First-principles data

LDA predicts that bcc Ar (Im-3m) has a ΔE vs. HCP of 7.28 meV per atom.